Crystal  Space group  Case  Functional  Remark  Result
TiO₂ in the rutile structure with Al on 2 of the Ti sites and 1 O site left vacant in 24 formula units  -  lowest arrangement found, stress-free, space group Amm2, the ideal rutile cell's axes a ≤ b  DFT-LDA  not checked against measurements; functionals disagree on whether it's polar; undoped rutile TiO2 comes out much too soft; includes local shifts around the defects  avg. Ti polar shift ∥ a 0.013 Å; average Ti polar off-centering along b 0.013 Å; polar displacement parallel to c averaged over titanium sites 0.000 Å
hydroxyl-terminated MgO(111) with 13.1 bridging OH groups per square nanometer  -  surface O atom (bonded to 2 H and 3 Mg; donating an H bond to Cl, donating 2 H bonds to O; 0.2 Å above the adsorbate-free surface's top heavy atom) beside reacted HCl (split into Cl (with no bond to the surface) and H (on O)), coverage 1.09 per nm²  r2SCAN+rVV10  other products may be lower  shortest O–H bond length 0.98 Å; longest O–H bond length 1.05 Å; shortest O–Mg bond length 2.17 Å; longest O–Mg bond length 2.36 Å; minimum d(H···A) for hydrogen bonds donated to O 2.14 Å; H···acceptor distance of the hydrogen bond donated to Cl 1.80 Å
polar orthorhombic ZrO₂ (space group 29) with a cation-site Ti fraction of 9.38%  -  stress-free, one quasi-random Zr29Ti3O64 cell, single domain, axis 1 the long one and 3 along the polarization as counted from fluorite  r2SCAN meta-GGA  not checked against measurements  stiffness tensor element c11 267 GPa; stiffness tensor element c22 370 GPa; stiffness tensor element c33 369 GPa; stiffness tensor element c23 117 GPa; stiffness tensor element c13 70 GPa; stiffness tensor element c12 98 GPa
splitting of CHCHCCH* into CHCHC* and CH* on the (010) face of NiSi terminated by nickel and silicon (b the shortest axis, c the longest)  -  -  r2SCAN+rVV10//rev-vdW-DF2  the same calculation in rev-vdW-DF2 missed its lab check; a much lower path may exist  forward barrier Ea,fwd, referenced to the adsorbed reactant 1.85 eV
GeSi₃  P-4m2, No. 115  Zn at an interstitial site, an ordered alloy  HSE06 hybrid DFT  -  dNN(Zn–Si) at q = +2 2.49 Å; dNN(Zn–Si) at q = 0 2.45 Å
reconstructed clean β-Si₃N₄(0001) surface after replacement of 2.7 N atoms per nm² with 3 Cl each  -  reaction N(surface) + 3/2 Cl2(g) → 3 Cl(surface) + 1/2 N2(g), 1.50 nm² cell  r2SCAN+rVV10  not checked against measurements; a rebuilt layer, which a real surface needn't reach; its edge-sharing tetrahedra may be unusually reactive  mean energy of reaction for building up this coverage from zero -7.27 eV
polar o-ZrO₂ with 6.25% of the cations replaced by Y and 1.56% of the O sites left vacant as compensation  -  (001) film at +1% biaxial strain, one quasi-random Zr30Y2O63 cell, single domain, axis 1 the long one and 3 along the polarization as counted from fluorite  DFT-LDA  not checked against measurements  out-of-plane d33,f of a substrate-clamped film -5.32 pm/V
Al(Me-amd)(CH3)2 adsorbed on Ni(111)  -  Me-amd: N,N'-dimethylacetamidinate  optB88-vdW//rev-vdW-DF2  the same calculation in rev-vdW-DF2 missed its lab check  E_ads (negative if bound) -1.90 eV; formation energy ΔEf with respect to solid aluminum and gaseous CH₄, NH₃ and H₂ 2.39 eV
NiAl(110) (clean surface)  -  C atom (bonded to 3 H and S) of intact adsorbed MeSH, coverage 1.08 per nm²  r2SCAN on r2SCAN+rVV10 geometries  -  Bader charge on C in the ground state -0.18 e; Bader atomic charge q(C) in the core-hole final state, hole charge counted -1.15 e; extra electrons in the adsorbate's Bader volumes with the core hole relative to the ground state (overestimate of charge transfer) 0.59
OH-terminated amorphous HfO₂ (6.7 OH nm⁻²)  -  reaction [C6H5S]* + Hf(NMe2)4 → NMe2* + [C6H5S]Hf(NMe2)3 (Hf(NMe2)4 = tetrakis(dimethylamido)hafnium) at a full inhibitor layer of benzenethiol (bound by PhSH + OH* → C6H5S* + H2O; 4.2 per nm²), 1.19 nm² cell, gas at 10 Pa  transition-state theory on rev-vdW-DF2//r2SCAN+rVV10  not checked against measurements; from a constrained structure, not a true saddle; one patch of a glass that a learned potential made; with estimated vibrations  log10 k_fwd (k_fwd in s⁻¹, adsorbed reactant) at 250 °C -17.4
F on O's site in amorphous InGaZnO4  -  mean over sites  HISS  a learned potential made the glass; not checked against measurements; some sites trap no further electrons; some of its traps are shallow in r2SCAN, and may ionise in a larger cell  (+/-) transition level below the conduction band -0.54 eV
ligand detachment step from IrO(hfac)* to IrO* + hfac* at the Ir(211) surface  -  hfac: hexafluoroacetylacetonate  harmonic transition-state theory on rev-vdW-DF2  this method missed its lab check on barriers; the saddle is mainly another motion than the bond's breaking  log10 of the forward rate constant in s⁻¹ at 200 °C 7.1; log10 of the forward rate constant in s⁻¹ at 300 °C 8.1; log10 of the forward rate constant in s⁻¹ at 400 °C 8.9; lg(k_rev/s⁻¹) at 300 °C, site-normalised, unit coverages 1.8
CaF2  Fm-3m  O on F's site next to interstitial H, charge 0, atom: O with 1 H at 0.97 Å, 4 Ca at 2.40 Å and 6 F at 2.69 to 2.82 Å, part of the defect  PBEsol ΔSCF on r2SCAN geometries  such values missed their lab check  ΔEB(O 1s) relative to O_F (q = -1) 3.71 eV
the gas-phase reaction Zr(MeCp)(OMe)3 → Zr(MeCp)(OMe)2 + OMe  -  -  PBE0-D3(BJ)  -  Zr-L bond length in the reactant (L = leaving ligand, bound through O) 1.938 Å; total Wiberg-Mayer bond index to the leaving ligand 0.95; inverse compliance constant of the breaking bond 328 N/m; Bader fragment charge of the leaving ligand before dissociation -0.66 e; electronic dissociation energy with fragments kept at their geometries in the reactant 477 kJ mol⁻¹
the reaction Mo(CH2CHCH2)Cp(CO)2* → Mo(cyclo[CCHCHCHCH])(CH2CHCH2)(CO)2* + H* on Mo(110) precovered with 1.7 (Cp) per nm²  -  1.75 nm² cell  harmonic transition-state theory on r2SCAN+rVV10//rev-vdW-DF2  the same calculation in rev-vdW-DF2 missed its lab check on clean surfaces' barriers; may be too fast, as any rise to the separated fragments isn't counted  log10 of the reactive sticking probability at 300 °C, assuming no blocking by the layer 0.0
amorphous 1:3:6 indium-gallium-zinc oxide  -  O atom (bonded to 2 In, 1 Ga and 1 Zn; 3.32 Å from the defect) at an O vacancy holding one H (charge +1; as H on metal; the missing O was bonded to 1 In, 1 Ga and 1 Zn; nearest metals Ga at 2.0 Å, Zn at 2.3 Å, In at 2.7 Å, Zn at 3.3 Å and Zn at 3.5 Å)  HSE06 on r2SCAN geometries  such values missed their lab check; a learned potential made the glass; includes a lasting rearrangement of the glass  ¹⁷O quadrupole coupling constant (C_Q) 4.63 MHz